Within r2SCAN meta-GGA, a (001)-oriented surface of MgO₆Si₂Zn in C2/c, no. 15 (slab thickness = 9.9 Å) is found to have an electron affinity χ of 3.74 eV.

Within DFT (PBEsol), a neutral Te-site vacancy (site 2 of 2) in a sheet of In₈S₃Se₃Te₂ (supercell size: 32 atoms) (remark: doubtful) is found to have an electron affinity χ of 4.67 eV.

Within HSEsol, a sheet of indium tin chromium fluoride (InSnCrF₆) in P3, no. 143 (1-layer-thick film) (remark: doubtful) is found to have an electron affinity χ of 4.54 eV.

Within r2SCAN meta-GGA, a (11-20)-oriented surface of ordered AlAs₀.₅Sb₀.₅ in P3m1, no. 156 (slab thickness = 8.3 Å) is found to have an electron affinity χ of 3.74 eV.

A (001) film of iron fluoride (FeF₂) (film thickness ~10 Å) was studied in HSE06 hybrid DFT (remark: not the ground state; doubtful: the result may owe much to the strain of another method's geometry), where its electron affinity χ equals 2.78 eV.

Within HSE06+D3, a sheet of cadmium tin iodide (CdSn₂I₆) in C2/m, no. 12 (1-layer-thick film) is found to have an electron affinity χ of 3.54 eV.

A (001)-oriented surface of Ge₂InKO₆ in C2/c, no. 15 (slab thickness = 10.9 Å) was studied in DFT-LDA, where its electron affinity χ equals 4.90 eV.

A (110)-oriented surface of Pb₃Se₂Te in P2/m, no. 10 (slab thickness = 11.4 Å) was studied in HSE06 hybrid DFT, where its electron affinity χ equals 4.00 eV.

A (100)-oriented surface of cadmium mercury zinc selenide (CdHg₂Zn₂Se₅) in I-4m2, no. 119 (slab thickness = 6.3 Å) was studied in HSE06 hybrid DFT, where its electron affinity χ equals 4.04 eV.

Within r2SCAN meta-GGA, a (010) film of NaGaO2 (about 7 Å thick, with Cu for the outermost Na) is found to have an electron affinity χ of 3.90 eV.

Within HSE03, a (010)-oriented surface of barium cobalt tantalum oxide (BaCoTaO₅) in C2/c, no. 15 (slab thickness = 9.5 Å) is found to have an electron affinity χ of 3.81 eV.

A (010)-oriented surface of Pb₃SSe₂ in P2₁/m, no. 11 (slab thickness = 8.5 Å) was studied in optPBE-vdW, where its electron affinity χ equals 3.68 eV.

Within HSEsol, a sheet of chromium palladium oxide (CrPd₂O₆) is found to have an electron affinity χ of 7.63 eV.

A (11-20)-oriented surface of Cd₂MgSTe₂ in P3m1, no. 156 (slab thickness = 8.8 Å) was studied in r2SCAN+D4, where its electron affinity χ equals 3.76 eV.

Within DFT (PBEsol), a (010)-oriented surface of cadmium mercury oxide (Cd₂HgO₃) in Imm2, no. 44 (slab thickness = 5.4 Å) is found to have an electron affinity χ of 5.17 eV.

Within HISS+SOC, a (100)-oriented surface of Cu₂GaInSe₂Te₂ in C2, no. 5 (slab thickness = 11.8 Å) is found to have an electron affinity χ of 3.54 eV.

The (010) surface of Ag2SiTe3 in Cmc21 (7.6 Å film) was studied in WC, where its electron affinity χ equals 4.04 eV.

A (010)-oriented surface of S₂SeSn₆Te₃ in C2/m, no. 12 (slab thickness = 12.9 Å) was studied in DFT (PBEsol), where its electron affinity χ equals 4.01 eV.

A sheet of gold indium telluride (AuInTe₂) was studied in r2SCAN+D3(BJ), where its electron affinity χ equals 3.85 eV.

A (11-20)-oriented surface of strontium nickel hydride (SrNiH₆) in R-3m, no. 166 (slab thickness = 11.6 Å) was studied in BEEF-vdW, where its electron affinity χ equals 3.95 eV.

A (110) film of cadmium oxide (CdO) (approximately 11 Å thick, with Mg on the outermost Cd sites) was studied in HSE06 hybrid DFT, where its electron affinity χ equals 3.82 eV.

The (11-20) surface of MgZn3SSe3 in P3m1 (9.9 Å film) was studied in DFT (PBEsol), where its electron affinity χ equals 3.68 eV.

Within HSE06 hybrid DFT, a (100)-oriented surface of AsAuO₃ in C2/m, no. 12 (slab thickness = 7.3 Å) is found to have an electron affinity χ of 5.27 eV.

Within HSE06 hybrid DFT, the (100) surface of CsPbBr3 in Cmcm (6.7 Å film) is found to have an electron affinity χ of 2.64 eV.